First-principles data

gas-phase reaction Zn(SiMe3)Cl → ZnCl + SiMe3 by PBE0-D3(BJ) -> r(Zn-Si), leaving ligand, reactant geometry 2.350 Å, total WMBO to the leaving ligand 0.73, relaxed stretching force constant of the bond being broken 134 N/m, Σq_Bader over the atoms of the leaving ligand, reactant state 0.13 e, non-ZPE-corrected dissociation energy to fragments in their unrelaxed geometries 295 kJ mol⁻¹